HSE06 hybrid DFT gives H interstitial near the Ge(001) interface with HfO2 (5.3 Å into the Ge from interface 2, the lower (001) face of Ge against HfO2, bonded to 2 Ge at charge +1, bonded to 1 Ge at charge -1) (remark: one site in one model; its depth differs with its charge; this method missed its lab check; includes rebonding) a configuration coordinate displacement ΔQ for the +1/-1 transition of 18.4 amu^½ Å.
HSE06 hybrid DFT gives a complex of a substitutional Be impurity at the Si site and a substitutional Ti impurity at the Si site (Be_Si–Ti_Si) in 4H-CSi (on the hexagonal site of Si and the quasi-cubic site of Si, net spin 2 μB at charge 0 and 1 μB at charge -1) (remark: the spin is unsure) a configuration coordinate displacement ΔQ for the 0/-1 transition of 0.98 amu^½ Å and a max. atomic displacement, 0/-1 of 0.20 Å.
DD-r2SCAN predicts that Ti on Hf's site in HfSiO4 in I41/amd (net spin 0 μB at charge 0 and 1 μB at charge -1) has a configuration coordinate displacement ΔQ for the 0/-1 transition of 1.58 amu^½ Å and a max. atomic displacement, 0/-1 of 0.10 Å.
HSE06 hybrid DFT gives O on N's site in Si2N2O in Cmc21 (net spin 0 μB at charge -1 and 1 μB at charge -2, in a metastable form at charge -1) (remark: one charge is never the lowest (negative U)) a configuration coordinate displacement ΔQ for the -1/-2 transition of 4.82 amu^½ Å and a max. atomic displacement, -1/-2 of 0.46 Å.
r2SCAN meta-GGA predicts that Si on Al's site next to a vacancy of N in wurtzite AlN in P63mc (net spin 0 μB at charge +2 and 1 μB at charge +1) (remark: the pair isn't bound at some charges) has a configuration coordinate displacement ΔQ for the +2/+1 transition of 1.97 amu^½ Å and a max. atomic displacement, +2/+1 of 0.21 Å.
HSE06 hybrid DFT gives a complex of substitutional C and substitutional C (C_Ge–C_Ge) in diamond-cubic Ge (net spin 0 μB at charge 0 and 1 μB at charge -1) (remark: the pair isn't bound at some charges) a configuration coordinate displacement ΔQ for the 0/-1 transition of 9.18 amu^½ Å and a max. atomic displacement, 0/-1 of 0.98 Å.
r2SCAN meta-GGA predicts that Mg on Hf's site next to a vacancy of O in monoclinic HfO2 in P21/c (on the O site with 3 Hf neighbours at a mean 2.08 Å, net spin 0 μB at charge 0 and 1 μB at charge -1, in a metastable form at charge 0) has a configuration coordinate displacement ΔQ for the 0/-1 transition of 3.26 amu^½ Å and a max. atomic displacement, 0/-1 of 0.16 Å.
DD-r2SCAN gives C on O's site next to a vacancy of O in α-quartz SiO2 in P3221 (net spin 0 μB at charge +2 and 1 μB at charge +1) (remark: an unsure charge correction) a configuration coordinate displacement ΔQ for the +2/+1 transition of 2.35 amu^½ Å and a max. atomic displacement, +2/+1 of 0.24 Å.
HISS predicts that Hf on Ga's site next to a vacancy of Ga in beta-Ga2O3 in C2/m (on the Ga site with 4 O neighbours at a mean 1.84 Å and the Ga site with 4 O neighbours at a mean 1.84 Å, net spin 1 μB at charge -1 and 0 μB at charge -2, in a metastable form at charge -2) (remark: it has rearranged away from the named sites; one charge is never the lowest (negative U)) has a configuration coordinate displacement ΔQ for the -1/-2 transition of 2.75 amu^½ Å and a max. atomic displacement, -1/-2 of 0.19 Å.
HSE06 hybrid DFT gives a complex of a substitutional Se impurity at the As site and an As-site vacancy (Se_As–V_As) in zinc-blende AsGa in F-43m (net spin 1 μB at charge -1 and 0 μB at charge -2, in a metastable form at charge -1) (remark: one charge is never the lowest (negative U); the same atoms are lower as another defect; it has rearranged away from the named sites) a configuration coordinate displacement ΔQ for the -1/-2 transition of 2.58 amu^½ Å and a max. atomic displacement, -1/-2 of 0.21 Å.
DD-r2SCAN gives Cu on the B site in BN in F-43m (μ_tot(q = -1) = 1 μB, μ_tot(q = -2) = 0 μB) a configuration coordinate displacement ΔQ for the -1/-2 transition of 0.45 amu^½ Å and a max. atomic displacement, -1/-2 of 0.06 Å.
HSE06 hybrid DFT gives O interstitial near the amorphous SiO2/amorphous InGaZnO4 interface (4.7 Å into the amorphous InGaZnO4 from interface 1, bonded to 1 Ga + 1 In + 1 O at charge +2, bonded to 2 Ga + 2 In at charge -2) (remark: one site in one model; a metastable level; its depth differs with its charge; this method missed its lab check; includes rebonding) a configuration coordinate displacement ΔQ for the +2/+1 transition of 17.8 amu^½ Å.